Computed values

tetragonal ordered Mg0.5Zn0.5Se (space group P-4m2), Se_i migration, path: the easiest by HSE06 on a learned potential's paths → migration barrier Em 0.42 eV
yttrium(III) oxide, oxygen vacancy (Va_O) diffusion, bixbyite, +2 charge state by r²SCAN (remark: not checked against measurements) → energy barrier of the shortest elementary jump (2.92 Å) 0.97 eV